First-principles data

With N12, we obtain for V substituting for Nb (site 1 of 3) in Nb3MoAl2C2 (P3m1) (1 in 12) a density of states within about 0.4 eV of the Fermi energy of 0.420 states/eV per atom.
With optPBE-vdW, we obtain for orthorhombic intermetallic LuNi2Al5 (Immm, orthorhombic) a density of states within about 0.4 eV of the Fermi energy of 0.330 states/eV per atom.